Q: What does r2SCAN give for trigonal In3As2Sb (space group P-3m1, No. 164) (-2.4% uniaxial strain along [0001])?
A: The volume is 24.6 Å³ per atom.

Task: estimate the PBEsol result for ScRhGa (space group Pnma).
Answer: formation energy -0.87 eV per atom

Task: estimate the HSE06 result for trigonal Fe3Pd2Co3 (space group P3m1, No. 156) (remark: doubtful: it includes the strain energy of another functional's geometry).
Answer: formation energy -0.06 eV per atom

Task: estimate the PBEsol+DMFT result for orthorhombic GaFe2AgTe4 (space group Aem2, No. 39) (remark: not the ground state).
Answer: largest lasting moment of a d shell in the paramagnet 2.719 μB and largest instantaneous moment of a d shell 2.861 μB

Task: estimate the MACE-MPA-0 (machine-learned potential) result for hexagonal Al3CuNiPdZr3 (space group P-6, No. 174) (-0.75% biaxial strain in the (11-20) plane).
Answer: volume 16.7 Å³ per atom

Q: What does MACE-MPA-0+D3(BJ) (machine-learned potential) give for monoclinic CaSrSb4O8 (space group Cm, No. 8)?
A: The shear modulus (Hill average) is 13.87 GPa, the Young's modulus (Hill average) is 36.83 GPa and the Poisson's ratio (Hill average) is 0.328.

Q: What does r2SCAN give for tetragonal Ta4BC (space group P4/mbm, No. 127)?
A: The density of states within about 0.4 eV of the Fermi level is 0.430 states/eV per atom, the shear modulus (Hill average) is 172.5 GPa, the Young's modulus (Hill average) is 426.1 GPa, the elastic constant C11 is 545.3 GPa, the elastic constant C12 is 111.1 GPa and the elastic constant C13 is 162.4 GPa.

Task: estimate the PET-MAD-S 1.6+D3(BJ) (machine-learned potential) result for orthorhombic SnAuYS3 (space group Cmcm, No. 63) (+1.5% biaxial strain in the (001) plane).
Answer: volume 24.4 Å³ per atom

Task: estimate the rev-vdW-DF2 result for monoclinic SnTeS4 (space group P2/m, No. 10).
Answer: bulk modulus 32 GPa

Task: estimate the N12 result for orthorhombic Al2NiSc (space group Cmcm, No. 63) (+2.4% uniaxial strain along [100]).
Answer: density of states within about 0.2 eV of the Fermi level 0.491 states/eV per atom

Q: What does mBEEF give for rhombohedral AuLiCl2 (space group R-3m, No. 166)?
A: The volume is 22.5 Å³ per atom.

Task: estimate the B1WC result for trigonal Zn3MgS3Te (space group P3m1, No. 156).
Answer: calculated smallest direct gap 1.264 eV

Measurements on SiO2 (amorphous, fused silica) find a band gap of 9.0 eV (298 K).
Task: estimate the LDA result for coesite (silicon dioxide).
Answer: calculated band gap 5.73 eV

Task: estimate the PBEsol+D4 result for monoclinic CsHTe (space group P2_1/m, No. 11).
Answer: volume 35.4 Å³ per atom

Task: estimate the r2SCAN result for Ta2Re4W (space group C2/m).
Answer: formation energy -0.14 eV per atom

Task: estimate the PBEsol result for tetragonal Ta2TiGe2 (space group P4/mbm, No. 127) (+6.75% shear strain between [001] and [100]).
Answer: density of states within about 0.2 eV of the Fermi level 0.347 states/eV per atom, energy relative to the unstrained cell 30.89 meV/atom and shear stress 9.097 GPa

Task: estimate the r²SCAN+rVV10 result for CaPdO3 (space group P63mc).
Answer: volume 13.1 Å³ per atom

Q: What does PBEsol give for rhombohedral Sn2GeSi (space group R-3m, No. 166) (+2.4% biaxial strain in the (11-20) plane) (remark: doubtful)?
A: The energy relative to the unstrained cell is 10.03 meV/atom.

Task: estimate the HSE06+D3(BJ) result for rhombohedral LaH2Br (space group R-3m, No. 166).
Answer: mean electron effective mass 1.84 electron masses

Task: estimate the SCAN result for tetragonal Pt2CoSc3 (space group P4/mmm, No. 123).
Answer: net magnetic moment 0.15 μB per atom

Q: What does r2SCAN give for rhombohedral In2Hf3 (space group R-3m, No. 166) (at 0.5 GPa)?
A: The change in volume is -0.439 %.

Task: estimate the WC result for Mg2CdHgTe4 (space group I-4) (-3% biaxial strain in the (001) plane).
Answer: mean electron effective mass 0.11 electron masses

Q: What does HSE06 give for orthorhombic Zn3SeTe2 (space group C222, No. 21) (+0.75% biaxial strain in the (001) plane)?
A: The lattice constant a is 4.298 Å, the lattice constant b is 7.246 Å, the lattice constant c is 9.447 Å, the density is 5.986 g/cm³, the mean distance to the nearest neighbour is 2.616 Å and the shortest distance from Zn to its first shell of neighbours is 2.560 Å.

Measurements on Sb2S3 (phase not stated) find a Debye temperature of 310 K (80 K).
Q: What does r2SCAN give for monoclinic antimony(III) sulfide (space group P2_1/m, No. 11)?
A: The elastic Debye temperature is 194.1 K.

Q: What does r²SCAN+rVV10 give for orthorhombic cadmium orthogermanate (space group Pbam, No. 55) (remark: doubtful: it includes the strain energy of another functional's geometry)?
A: The formation energy is -1.59 eV per atom.

Task: estimate the LDA result for MgMnGe (space group P4/nmm) (remark: doubtful: it includes the strain energy of another functional's geometry).
Answer: formation energy -0.18 eV per atom

Task: estimate the PBEsol result for antiperovskite SnSr3O (space group Pm-3m, No. 221) (-3% biaxial strain in the (001) plane, other dimensions held).
Answer: reflectance at 589 nm 38.34 %, refractive index at 589 nm 3.329, extinction coefficient at 589 nm 1.690, refractive index at 193 nm 1.001 and extinction coefficient at 193 nm 1.387

Q: What does PET-OMat-S (machine-learned potential) give for orthorhombic In2SnGeGa2Se6 (space group Amm2, No. 38)?
A: The volume is 24.5 Å³ per atom.

Task: estimate the PBEsol result for ScInS2 (space group R-3m) (remark: without LO-TO splitting).
Answer: highest zone-center phonon frequency 317 cm⁻¹

Q: What does DSH give for rhombohedral CdH12TeO9 (space group R3, No. 146) (at 3 GPa)?
A: The calculated smallest direct gap is 7.841 eV.

Q: What does HSE06 give for tetragonal Li2MgSiTe4 (space group I-42m, No. 121)?
A: The formation energy is -0.74 eV per atom.

Q: What does MS2 give for ZrIn3 (space group I4/mmm)?
A: The density of states within about 0.2 eV of the Fermi level is 0.348 states/eV per atom and the mean Fermi velocity is 6.465 10⁵ m/s.